First-principles data

Task: estimate the LAK on r2SCAN geometries result for a Ga atom (neighbours O at 1.78, 1.82, 1.87 and 2.03 Å; nearest metal Zn at 2.90 Å; 4.48 Å from the defect) at interstitial H (charge 0; as H on metal; nearest metals Zn at 1.6 Å, Zn at 2.1 Å, Zn at 2.8 Å, Zn at 3.2 Å and In at 3.3 Å) in amorphous In-Ga-Zn-O (In:Ga:Zn = 1:1:2) (remark: a learned potential made the glass; the structure isn't a minimum in HSE06; this form is never the stable one in HSE06).
Answer: spin-up minus spin-down s-electron count in the atomic PAW sphere 0.002 electrons, on-site p spin magnetisation within the PAW radius 0.006 electrons and d spin density integrated over the atom's PAW sphere 0.003 electrons

Task: estimate the LAK on r2SCAN geometries result for a Zn atom (neighbours O at 1.89, 1.91, 1.93 and 2.08 Å; nearest metal Ga at 2.78 Å; 4.06 Å from the defect) at an O vacancy (charge +1; the missing O was bonded to 2 In and 1 Ga; nearest metals Ga at 1.8 Å, In at 2.0 Å, In at 2.5 Å, Ga at 3.5 Å and In at 3.5 Å) in amorphous InGaZnO4 quenched at 270 K/ps (remark: a learned potential made the glass; this form is never the stable one in HSE06).
Answer: spin-up minus spin-down s-electron count in the atomic PAW sphere 0.002 electrons, on-site p spin magnetisation within the PAW radius 0.003 electrons and d spin density integrated over the atom's PAW sphere 0.002 electrons

Task: estimate the HSE06 on r2SCAN geometries result for a Ga atom (neighbours O at 1.81, 1.82, 1.83 and 1.88 Å; nearest metal Ga at 2.97 Å; 2.27 Å from the defect) at an O vacancy holding one H (charge 0; as H on metal; the missing O was bonded to 3 Ga; nearest metals Ga at 1.8 Å, Ga at 1.9 Å, Ga at 2.3 Å, Ga at 2.9 Å and Ga at 3.3 Å) in a-Ga-Zn-O (cation ratio Ga:Zn = 5:1) (remark: a learned potential made the glass; this form is never the stable one in HSE06).
Answer: spin-up minus spin-down s-electron count in the atomic PAW sphere 0.005 electrons, on-site p spin magnetisation within the PAW radius 0.005 electrons and d spin density integrated over the atom's PAW sphere 0.001 electrons

Q: What does r²SCAN give for an O atom (neighbours Ga at 1.91 Å (which has 3 O), Zn at 2.00 Å (5 O), In at 2.17 Å (5 O), In at 2.33 Å (5 O); 3.26 Å from the defect) at an O vacancy (charge +1; the missing O was bonded to 2 In and 1 Ga; nearest metals Ga at 2.0 Å, In at 2.3 Å, In at 2.7 Å, Zn at 3.6 Å and Ga at 3.8 Å) in amorphous In-Ga-Zn oxide (In:Ga:Zn = 10:1:1) (remark: a learned potential made the glass; this form is never the stable one in HSE06)?
A: The spin-up minus spin-down s-electron count in the atomic PAW sphere is 0.005 electrons and the on-site p spin magnetisation within the PAW radius is 0.027 electrons.

Q: What does LAK on r2SCAN geometries give for an In atom (neighbours O at 2.04, 2.09, 2.18, 2.18 and 2.42 Å; nearest metal Ga at 3.04 Å; 5.27 Å from the defect) at an O vacancy holding one H (charge 0; as H on metal; the missing O was bonded to 2 In, 1 Ga and 1 Zn; nearest metals In at 1.9 Å, Zn at 2.0 Å, Ga at 2.6 Å, In at 2.6 Å and Zn at 3.0 Å) in amorphous In-Ga-Zn oxide (In:Ga:Zn = 1:3:6) (remark: a learned potential made the glass; this form is never the stable one in HSE06)?
A: The spin-up minus spin-down s-electron count in the atomic PAW sphere is 0.003 electrons, the on-site p spin magnetisation within the PAW radius is 0.004 electrons and the d spin density integrated over the atom's PAW sphere is 0.007 electrons.

Task: estimate the LAK on r2SCAN geometries result for an O atom (neighbours In at 2.04 Å (which has 3 O), In at 2.07 Å (5 O), In at 2.10 Å (6 O); 2.98 Å from the defect) at an O vacancy holding one H (charge 0; as H on metal; the missing O was bonded to 1 In and 2 Ga; nearest metals In at 1.6 Å, Ga at 2.0 Å, Ga at 2.7 Å, Ga at 3.5 Å and In at 3.7 Å) in amorphous In-Ga oxide (In:Ga = 1:1) (remark: a learned potential made the glass; this form is never the stable one in HSE06).
Answer: spin-up minus spin-down s-electron count in the atomic PAW sphere 0.005 electrons and on-site p spin magnetisation within the PAW radius 0.063 electrons

Task: estimate the LAK on r2SCAN geometries result for an H atom (neighbours Zn at 1.73 Å (which has 4 O), Zn at 1.80 Å (4 O); nearest O at 2.47 and 2.67 Å) at interstitial H (charge 0; as H on metal; nearest metals Zn at 1.7 Å, Zn at 1.8 Å, Zn at 3.0 Å, Zn at 3.2 Å and Zn at 3.3 Å) in a-Ga-Zn-O (cation ratio Ga:Zn = 1:5) (remark: a learned potential made the glass; this form is never the stable one in HSE06).
Answer: spin-up minus spin-down s-electron count in the atomic PAW sphere 0.148 electrons

Task: estimate the LAK on r2SCAN geometries result for a Ga atom (neighbours O at 1.84, 1.87, 1.91, 2.05 and 2.08 Å; nearest metal Ga at 2.97 Å; 3.73 Å from the defect) at an O vacancy (charge +1; the missing O was bonded to 3 Ga; nearest metals Ga at 1.7 Å, Ga at 1.7 Å, Ga at 1.8 Å, Ga at 3.7 Å and Ga at 3.7 Å) in amorphous Ga2O3 (remark: a learned potential made the glass; this form is never the stable one in HSE06).
Answer: spin-up minus spin-down s-electron count in the atomic PAW sphere 0.002 electrons, on-site p spin magnetisation within the PAW radius 0.004 electrons and d spin density integrated over the atom's PAW sphere 0.003 electrons

Task: estimate the r²SCAN result for an H atom (neighbours Zn at 1.76 Å (which has 4 O), Zn at 1.89 Å (4 O); nearest O at 2.27 and 2.30 Å) with the most spin in its sphere at interstitial H (charge 0; as H on metal; nearest metals Zn at 1.8 Å, Zn at 1.9 Å, Ga at 2.5 Å, Ga at 3.2 Å and Zn at 3.5 Å) in a-Ga-Zn-O (cation ratio Ga:Zn = 1:1) (remark: a learned potential made the glass; the structure isn't a minimum in HSE06; this form is never the stable one in HSE06).
Answer: spin-up minus spin-down s-electron count in the atomic PAW sphere 0.210 electrons

Task: estimate the HSE06 on r2SCAN geometries result for an In atom (neighbours O at 2.08, 2.12, 2.19, 2.21, 2.37 and 2.61 Å; nearest metal Zn at 2.96 Å; 5.15 Å from the defect) at an O vacancy (charge +1; the missing O was bonded to 3 In and 1 Zn; nearest metals In at 2.1 Å, In at 2.5 Å, Zn at 2.6 Å, In at 2.9 Å and Zn at 3.4 Å) in a-In-Zn-O (cation ratio In:Zn = 1:1) (remark: a learned potential made the glass; it may ionize in a larger cell; this form is never the stable one in HSE06).
Answer: spin-up minus spin-down s-electron count in the atomic PAW sphere 0.007 electrons, on-site p spin magnetisation within the PAW radius 0.004 electrons and d spin density integrated over the atom's PAW sphere 0.001 electrons

Task: estimate the HSE06 on r2SCAN geometries result for a Ga atom (neighbours O at 1.80, 1.86 and 1.89 Å; nearest metal Ga at 2.92 Å; 1.84 Å from the defect) with the most spin in its sphere at an O vacancy (charge +1; the missing O was bonded to 1 In and 3 Ga; nearest metals Ga at 1.8 Å, Ga at 1.8 Å, Ga at 2.3 Å, In at 2.8 Å and Ga at 3.1 Å) in a-In-Ga-O (cation ratio In:Ga = 1:2) (remark: a learned potential made the glass; this form is never the stable one in HSE06).
Answer: spin-up minus spin-down s-electron count in the atomic PAW sphere 0.113 electrons, on-site p spin magnetisation within the PAW radius 0.116 electrons and d spin density integrated over the atom's PAW sphere 0.009 electrons

Q: What does r²SCAN give for an O atom (neighbours Ga at 1.81 Å (which has 4 O), Ga at 1.82 Å (3 O), Zn at 1.99 Å (5 O); 2.82 Å from the defect) at an O vacancy (charge +1; the missing O was bonded to 2 Ga and 1 Zn; nearest metals Ga at 1.8 Å, Ga at 1.9 Å, Zn at 2.7 Å, Ga at 3.5 Å and Zn at 3.6 Å) in amorphous In-Ga-Zn-O (In:Ga:Zn = 1:3:2) (remark: a learned potential made the glass; this form is never the stable one in HSE06)?
A: The spin-up minus spin-down s-electron count in the atomic PAW sphere is 0.004 electrons and the on-site p spin magnetisation within the PAW radius is 0.064 electrons.